Calculated properties

YZr<sub>2</sub>Pt<sub>3</sub> [P4/mmm, #123]; HSE06 hybrid DFT; density of states within about 0.4 eV of the Fermi energy: 0.537 states/eV per atom